First-principles data

Free carriers (electrons) in luzonite-type InGa₃P₄ (space group P4̄3m) was studied in PBEsol on HSE06 bands, where its total DOS mass md* at room temperature equals 0.16 m₀, its 300 K effective density of states of the band equals 0.16 ×10¹⁹ per cm³, its calculated Seebeck coefficient S at room temperature and 1 × 10¹⁸ cm⁻³ equals -210 uV/K, its modeled maximum power factor at room temperature equals 12 μW/(cm K²), its optical permittivity ε_opt equals 9.20 and its static dielectric constant equals 11.5.
Within PBEsol on HSE06 bands, free carriers (electrons) in monoclinic hafnium dioxide is found to have a total DOS mass md* at room temperature of 1.7 m₀, a 300 K effective density of states of the band of 5.4 ×10¹⁹ per cm³, a calculated Seebeck coefficient S at room temperature and 1 × 10¹⁸ cm⁻³ of -510 uV/K, a modeled maximum power factor at room temperature of 5.1 μW/(cm K²), an optical permittivity ε_opt of 4.20 and a static dielectric constant of 18.9.